{"compound": "TmS2", "space_group": "P21/c", "method": "r²SCAN", "ρ [g/cc]": 6.66, "energy above the convex hull of competing phases [meV/atom]": 49}
{"compound": "TlHF2", "space_group": "I4/mcm", "method": "r²SCAN+rVV10", "ρ [g/cc]": 6.82, "energy above the convex hull of competing phases [meV/atom]": -12, "E_coh per atom [eV atom⁻¹]": 3.46}
{"compound": "Na3FeO4", "space_group": "C2/m", "method": "r²SCAN+U", "ρ [g/cc]": 3.64, "density of states at the Fermi energy [per eV per atom]": 0.26}
{"compound": "CaBiO2I", "space_group": "Cmcm", "method": "r²SCAN", "ρ [g/cc]": 6.24, "energy above the convex hull of competing phases [meV/atom]": -82, "E_coh per atom [eV atom⁻¹]": 4.26}
{"compound": "Th2PaSbO5", "space_group": "P4/nmm", "method": "r²SCAN+rVV10", "ρ [g/cc]": 10.27, "energy above the convex hull of competing phases [meV/atom]": 8, "E_coh per atom [eV atom⁻¹]": 7.64, "density of states at the Fermi energy [per eV per atom]": 0.12}
{"compound": "AgBiW2O8", "space_group": "I-4", "method": "r²SCAN", "ρ [g/cc]": 8.34, "energy above the convex hull of competing phases [meV/atom]": 11, "E_coh per atom [eV atom⁻¹]": 5.52}
{"compound": "ThMg", "space_group": "Pm-3m", "method": "r²SCAN", "ρ [g/cc]": 7.46, "E_coh per atom [eV atom⁻¹]": 3.73, "density of states at the Fermi energy [per eV per atom]": 0.706}
{"compound": "RbSi3P3", "space_group": "Cmc21", "method": "r²SCAN+rVV10", "ρ [g/cc]": 2.56, "E_coh per atom [eV atom⁻¹]": 4.06}